r²SCAN predicts that a Σ13(510) grain boundary in W with S in hole 3 and S for its tight atom, in a 2-fold cell has an energy of segregation per defect of -2.21 eV, a grain-boundary energy γGB of 1.09 J/m^2, a grain boundary excess volume of 0.792 Å and a specific resistance γR of 1.692 fΩ m². r²SCAN gives a Σ5(210) GB in Ir with interstitial B at site 1 an energy of segregation per defect of -1.74 eV, a grain-boundary energy γGB of -0.0600 J/m^2, a grain boundary excess volume of 0.567 Å and a specific resistance γR of 0.488 fΩ m². r2SCAN (our DFT code, on a learned potential's structure, grain ang: 16, mesh ang: 40, relaxed ang: 10) predicts that W Σ3(112) with substitutional Si at the compressed GB site has an energy of segregation per defect of -0.4 eV and a grain-boundary energy γGB of 0.33 J/m^2. r²SCAN gives a (20-23) grain boundary in Ru with C in hole 3 an energy of segregation per defect of -0.61 eV and a grain boundary excess volume of 0.473 Å. PET-OMATPES (a learned potential, grain ang: 12) predicts that the Co Σ5(100) twist boundary co-doped with F (interstitial site 3), N (spacious substitutional site) and B (tight substitutional site) has an energy of segregation per defect of -1.32 eV and a grain boundary excess volume of 0.991 Å. r2SCAN (our DFT code, on a learned potential's structure, grain ang: 15, mesh ang: 32, relaxed ang: 10) predicts that the W Σ19(116) GB with Cl substituting for W at the open site has an energy of segregation per defect of -3.10 eV. r²SCAN predicts that a Σ7 (123) boundary in molybdenum with oxygen occupying interstitial position 1 has an energy of segregation per defect of -2.59 eV and a grain boundary excess volume of 0.495 Å. r²SCAN gives the (110) twist grain boundary (Σ = 3) of Cu with its lattice site of small atomic volume left vacant an energy of segregation per defect of -1.14 eV, a grain-boundary energy γGB of 0.843 J/m^2, a grain boundary excess volume of 0.171 Å and a specific resistance γR of 0.133 fΩ m². r²SCAN predicts that the Co Σ5(100) twist boundary co-doped with F (interstitial site 3), C (spacious substitutional site) and B (tight substitutional site) has an energy of segregation per defect of -1.20 eV and a grain boundary excess volume of 0.944 Å. r2SCAN (VASP, cutoff ev: 450, mesh ang: 32) predicts that the S-doped Co Σ11(113) GB (tight substitutional site) has an energy of segregation per defect of -0.35 eV. HSE06 (our DFT code, on a learned potential's structure, mesh ang: 32) gives a Σ3(112) W GB with O inserted in cavity 1 an energy of segregation per defect of -1.69 eV. r²SCAN predicts that the second variant of the (21-30) grain boundary in ruthenium with the atom at its most crowded site removed has an energy of segregation per defect of -0.933 eV, a grain-boundary energy γGB of 2.905 J/m^2, a grain boundary excess volume of 0.587 Å and a specific resistance γR of 1.360 fΩ m². r²SCAN predicts that Mo Σ3(111) with substitutional S at the compressed GB site has an energy of segregation per defect of -2.64 eV, a grain-boundary energy γGB of -0.39 J/m^2, a grain boundary excess volume of 0.950 Å and a specific resistance γR of 1.262 fΩ m². r2SCAN (VASP, on a learned potential's structure, cutoff ev: 450, mesh ang: 32, semicore: True) predicts that a Σ7(123) grain boundary in Rh with H at interstitial site 1, S at interstitial site 3, substitutional H at the loose site and substitutional P at the tight site has an energy of segregation per defect of -0.92 eV. HSE06 (our DFT code, on a learned potential's structure, mesh ang: 32) gives Cu Σ3(112) with substitutional S at the expanded GB site an energy of segregation per defect of -0.1 eV. HSE06 (our DFT code, on a learned potential's structure, mesh ang: 24) gives the Si-doped Ir Σ11(113) GB (tight substitutional site) an energy of segregation per defect of -0.17 eV. r2SCAN (our DFT code, on a learned potential's structure, coarse mesh) gives a Σ3(112) Rh grain boundary co-doped with S and Cl at interstitial positions 1 and 3 respectively an energy of segregation per defect of -1.26 eV and a grain-boundary energy γGB of -1.33 J/m^2. r2SCAN (VASP, on a learned potential's structure, cutoff ev: 450, mesh ang: 32, semicore: True) predicts that a Σ3(112) Mo GB with C inserted in cavity 1 has an energy of segregation per defect of -1.51 eV and a grain-boundary energy γGB of -1.27 J/m^2. HSE06 (VASP, on a learned potential's structure, coarse mesh) predicts that a (10-11) grain boundary in Ru with O for its tight atom has an energy of segregation per defect of -1.18 eV and a grain-boundary energy γGB of -0.84 J/m^2. r2SCAN (our DFT code, on a learned potential's structure, mesh ang: 32) gives a Σ27(115) CSL boundary in rhodium with an interstitial B atom in void 1 an energy of segregation per defect of -1.12 eV and a grain-boundary energy γGB of 0.48 J/m^2. LDA (VASP, on a learned potential's structure, mesh ang: 32) gives a Σ19(116) grain boundary in Mo (structure 2) with vacancies at both the loose and the tight site an energy of segregation per defect of -2.90 eV and a grain-boundary energy γGB of 2.157 J/m^2. LDA (VASP, on a learned potential's structure, mesh ang: 32) predicts that Ir Σ11(113) GB + H (interstitial, site 1) has an energy of segregation per defect of -0.43 eV and a grain-boundary energy γGB of 0.0700 J/m^2. r2SCAN (our DFT code, on a learned potential's structure, grain ang: 18, mesh ang: 44, relaxed ang: 12) predicts that the Rh Σ13(134) GB + S_i (site 3) has an energy of segregation per defect of -2.67 eV. r²SCAN gives a Σ5(210) Cu grain boundary (variant 2) co-doped with C (interstitial site 1 and the spacious substitutional site) and O (interstitial sites 2 and 3) an energy of segregation per defect of -1.14 eV, a grain-boundary energy γGB of -1.45 J/m^2, a grain boundary excess volume of 1.46 Å and a specific resistance γR of 2.088 fΩ m². r2SCAN (VASP, on a learned potential's structure, cutoff ev: 450, mesh ang: 32, semicore: True) gives a Σ19(331) grain boundary in Rh, second form, with H in hole 2 and O for its tight atom, in a 3-fold cell an energy of segregation per defect of -0.24 eV and a grain-boundary energy γGB of 1.27 J/m^2. r2SCAN (our DFT code, on a learned potential's structure, mesh ang: 32) gives a Σ3(111) grain boundary in Mo with N for its roomy atom, in a 2-fold cell an energy of segregation per defect of -1.38 eV and a grain-boundary energy γGB of 1.44 J/m^2. r²SCAN predicts that the Co Σ5(310) grain boundary co-doped with one P atom in void 2 and one C atom in place of Co at the roomy site has an energy of segregation per defect of -0.34 eV, a grain-boundary energy γGB of 0.81 J/m^2, a grain boundary excess volume of 0.943 Å and a specific resistance γR of 1.060 fΩ m². LDA (VASP, on a learned potential's structure, mesh ang: 32) gives the Ru grain boundary on (10-11) with interstitial hole 2 occupied by Si an energy of segregation per defect of 1.33 eV and a grain-boundary energy γGB of 2.30 J/m^2. r²SCAN predicts that the Ru grain boundary on (10-11) with interstitial hole 2 occupied by S has an energy of segregation per defect of -1.29 eV, a grain-boundary energy γGB of -1.00 J/m^2, a grain boundary excess volume of 1.09 Å and a specific resistance γR of 0.673 fΩ m². HSE06 (VASP, on a learned potential's structure, coarse mesh) gives a Σ11(113) grain boundary in Ir with P for its roomy atom an energy of segregation per defect of -1.56 eV and a grain-boundary energy γGB of -1.34 J/m^2. LDA (VASP, mesh ang: 32) gives Co Σ11(113) GB + C (interstitial, site 1) an energy of segregation per defect of -0.0800 eV and a grain-boundary energy γGB of 0.41 J/m^2. r2SCAN (VASP, on a learned potential's structure, cutoff ev: 450, mesh ang: 32) gives Cu Σ27(115) with C_i at GB site 1 (2× cell) an energy of segregation per defect of -0.95 eV.